Simulation summary

Formula  Space group  System  Functional  Remark  Result
In3Ga5P8  P3m1  -  PET-OMat-S (machine-learned potential)  -  shear modulus (Hill average) 38.63 GPa; Young's modulus (Hill average) 97.10 GPa; elastic constant C11 118.7 GPa; elastic constant C12 43.24 GPa; elastic constant C13 32.11 GPa; elastic constant C33 147.6 GPa
YScCu2  P4/mmm  -  DFT (PBEsol)  -  volume 18.3 Å³ per atom
InNi2Sn  P4/mmm  -  r2SCAN+rVV10  -  calculated band gap 0.00 eV
In3Sc2Os  P4/mmm  -  DFT (PBEsol)  -  calculated band gap 0.00 eV
LiCaRuGa3  R3m  +0.75% biaxial strain in the (0001) plane  r2SCAN meta-GGA  -  density of states within about 0.2 eV of the Fermi level 0.589 states/eV per atom; energy relative to the unstrained cell 0.901 meV/atom; mean in-plane stress, positive in tension 1.062 GPa
BaPdPt2O6  Cmmm  -  GAM  -  bulk modulus 137 GPa
In3PAsSb  P3m1  -  DFT (PBEsol)  -  shear modulus (Hill average) 24.35 GPa; Young's modulus (Hill average) 63.33 GPa; elastic constant C11 89.16 GPa; elastic constant C12 37.39 GPa; elastic constant C13 30.83 GPa; elastic constant C33 99.84 GPa
Cs2Sn2Cl5I  Amm2  -  r2SCAN meta-GGA  -  volume 37.7 Å³ per atom
SrGa2B2O7  R32  -  r2SCAN meta-GGA  doubtful  hole mass (harmonic mean over directions) 7.559 m_e
LaPt3Al2  P6/mmm  -  DFT (PBEsol)  -  volume 17.8 Å³ per atom
BaVAsO6  P312  -  DFT (PBEsol)  without LO-TO splitting  top optical phonon 714 cm⁻¹
Pt2CuAl2  P3m1  in the Ni2CuAl2 lattice  HSE12s  -  density of states within about 0.2 eV of the Fermi level 0.336 states/eV per atom